the reaction SiF3N(CH3)2* → SiF2N(CH3)2* + F* on Si-terminated NiSi2(111) by rev-vdW-DF2 (remark: this method missed its lab check; DFT didn't follow the whole path) => activation barrier from the adsorbed reactant 0.54 eV, energy of the transition state relative to the gas-phase reactant 0.05 eV
breakdown of Sc(CH3)Cl2 already adsorbed on Al/Sc-terminated Al3Sc(111) into ScCl2* and CH3* by rev-vdW-DF2 (remark: this method missed its lab check) => activation barrier from the adsorbed reactant 0.57 eV
reaction MoCp(CO)2(NO)* → Mo(CO)2(NO)* + (Cp)* on Mo(110) precovered with 4.6 H per nm², periodic surface cell of 1.75 square nanometres by RPBE//rev-vdW-DF2 (remark: DFT didn't follow the whole path) => activation barrier from the adsorbed reactant 2.92 eV, energy of the transition state relative to the gas-phase reactant -0.50 eV
Al(Me-amd)(C2H5)2* → Al(Me-amd)(C2H5)* + C2H5* on the Al/Ni-terminated NiAl(110) surface, Me-amd: N,N'-dimethylacetamidinate by r2SCAN+rVV10//rev-vdW-DF2 (remark: the same calculation in rev-vdW-DF2 missed its lab check) => activation barrier from the adsorbed reactant 0.21 eV, energy of the transition state relative to the gas-phase reactant -1.43 eV
detachment of acac from SiH2 in SiH2OC(CH3)(CHC(CH3)(O))* on Rh(211), with both fragments remaining adsorbed, acac: acetylacetonate by r2SCAN+rVV10//rev-vdW-DF2 (remark: the same calculation in rev-vdW-DF2 missed its lab check; the barrier may be too low, as DFT didn't follow the whole path; the slab's lower magnetic state isn't used) => activation barrier from the adsorbed reactant 0.97 eV
the reaction NHNH* → 2 NH* on Ni(111) by RPBE//rev-vdW-DF2 => activation barrier from the adsorbed reactant 0.56 eV, energy of the transition state relative to the gas-phase reactant -0.41 eV
the reaction SiH3OC(CH3)(CHC(CH3)(O))* → acac* + SiH3* on Ni/Si-terminated NiSi(111), acac: acetylacetonate by rev-vdW-DF2 (remark: this method missed its lab check; a lower, chelated state may have been missed) => activation barrier from the adsorbed reactant 0.32 eV
cleavage of hydrogen from surface-bound CH3CH(CH2)CH3, with CH3C(CH2)CH3 and H both staying adsorbed, on θ-CuAl2(001) terminated by aluminum by r2SCAN+rVV10//rev-vdW-DF2 (remark: the same calculation in rev-vdW-DF2 missed its lab check) => activation barrier from the adsorbed reactant 0.96 eV
CHNH2* → CHNH* + H* on the Mo/Si-terminated (110) surface of tetragonal MoSi2 by r2SCAN+rVV10//rev-vdW-DF2 (remark: the same calculation in rev-vdW-DF2 missed its lab check) => activation barrier from the adsorbed reactant 1.02 eV
the reaction Ti(C6H6)2* → Ti(cyclo[CCHCHCHCHCH])(C6H6)* + H* on Al-terminated Al3Ti(110) by RPBE//rev-vdW-DF2 (remark: the barrier may be too low, as DFT didn't follow the whole path; the reactant is unbound in this method, so this means little) => activation barrier from the adsorbed reactant 0.81 eV
splitting of chemisorbed SiFI2 into adsorbed SiFI and an iodine adatom on Si-terminated C54-type TiSi2(111) by r2SCAN+rVV10//rev-vdW-DF2 (remark: the same calculation in rev-vdW-DF2 missed its lab check) => activation barrier from the adsorbed reactant 0.08 eV
the reaction CH3C(CH2)CH3* → CH3C(CH2)CH2* + H* on Al-terminated RuAl(100) by optB88-vdW//rev-vdW-DF2 (remark: the same calculation in rev-vdW-DF2 missed its lab check) => activation barrier from the adsorbed reactant 1.08 eV, energy of the transition state relative to the gas-phase reactant 0.15 eV
breakdown of CH3CO already adsorbed on iridium (211) into CH3* and CO* by rev-vdW-DF2 (remark: this method missed its lab check) => activation barrier from the adsorbed reactant 0.90 eV
elementary step OSiO* + * → SiO* + O* on Ru(10-15) by optB88-vdW//rev-vdW-DF2 (remark: the same calculation in rev-vdW-DF2 missed its lab check) => activation barrier from the adsorbed reactant 1.13 eV
CHNH2* → CNH2* + H* on Al/Rh-terminated RhAl(110) by rev-vdW-DF2 (remark: this method missed its lab check) => activation barrier from the adsorbed reactant 0.67 eV
the reaction SiH3N(CH3)2* → SiH2N(CH3)2* + H* on Co/Si-terminated CoSi(100) by optB88-vdW//rev-vdW-DF2 (remark: the same calculation in rev-vdW-DF2 missed its lab check; it probably has a faster way to split) => activation barrier from the adsorbed reactant 0.09 eV, energy of the transition state relative to the gas-phase reactant -1.88 eV
decomposition of MoONCl2* to MoOCl2* + N* on the Mo/N-terminated (001) surface of β-Mo2N by rev-vdW-DF2 (remark: this method missed its lab check) => activation barrier from the adsorbed reactant 1.73 eV
CH3O(a) → CH3(a) + O(a) on the Al-terminated (110) face of Al3Ta by rev-vdW-DF2 (remark: this method missed its lab check; a structure isn't fully relaxed) => activation barrier from the adsorbed reactant 1.54 eV
PO* → O* + P* on the Si-terminated IrSi(011) surface (b < a < c setting) by rev-vdW-DF2 (remark: this method missed its lab check) => activation barrier from the adsorbed reactant 1.33 eV
reaction HCN(a) → CH(a) + N(a) on Al-terminated γ-TiAl(110) by optB88-vdW//rev-vdW-DF2 (remark: the same calculation in rev-vdW-DF2 missed its lab check) => activation barrier from the adsorbed reactant 0.57 eV, energy of the transition state relative to the gas-phase reactant -1.96 eV
the reaction CH3C(CH3)(O)N* → CH3C(CH3)N* + O* on Cu(111) by RPBE//rev-vdW-DF2 => activation barrier from the adsorbed reactant 0.22 eV
the reaction CHNH2* → NH2* + CH* on Si-terminated Mo3Si(110) by optB88-vdW//rev-vdW-DF2 (remark: the same calculation in rev-vdW-DF2 missed its lab check) => activation barrier from the adsorbed reactant 0.98 eV
SiBr3CH3(a) → SiBr2CH3(a) + Br(a) on the Si-terminated (10-12) face of NbSi2 by RPBE//rev-vdW-DF2 (remark: the surface itself rearranges; the reactant is unbound in this method, so this means little) => activation barrier from the adsorbed reactant 0.56 eV
elementary step SiH2Br2* + * → SiH2Br* + Br* on W(110) by r2SCAN+rVV10//rev-vdW-DF2 (remark: the same calculation in rev-vdW-DF2 missed its lab check; it probably has a faster way to split; further bonds break past the saddle) => activation barrier from the adsorbed reactant 0.24 eV, energy of the transition state relative to the gas-phase reactant -3.07 eV
decomposition SiH2I2* → SiH2I* + I* over MnP-structured RhSi (011), Si termination, axes b < a < c by optB88-vdW//rev-vdW-DF2 (remark: the same calculation in rev-vdW-DF2 missed its lab check; it probably has a faster way to split) => activation barrier from the adsorbed reactant 0.48 eV, energy of the transition state relative to the gas-phase reactant -0.35 eV
reaction AlH(Cp)* → Al(Cp)* + H* on Al/Ir-terminated IrAl(110) by rev-vdW-DF2 (remark: this method missed its lab check; DFT didn't follow the whole path) => activation barrier from the adsorbed reactant 0.64 eV
elementary step CH2CNHCH2* + * → CH2CNHCH* + H* on Co(0001) by r2SCAN+rVV10//rev-vdW-DF2 (remark: the same calculation in rev-vdW-DF2 missed its lab check) => activation barrier from the adsorbed reactant 0.46 eV
the reaction CH2CHCCH* → CHCHCCH* + H* on Co/Si-terminated CoSi2(110) by r2SCAN+rVV10//rev-vdW-DF2 (remark: the same calculation in rev-vdW-DF2 missed its lab check) => activation barrier from the adsorbed reactant 0.63 eV, energy of the transition state relative to the gas-phase reactant -2.46 eV
reaction cyclo[CCHCCHCH]* → CHCCHCHC* on N-terminated ε-TaN(10-11) by r2SCAN+rVV10//rev-vdW-DF2 (remark: the same calculation in rev-vdW-DF2 missed its lab check) => activation barrier from the adsorbed reactant 1.26 eV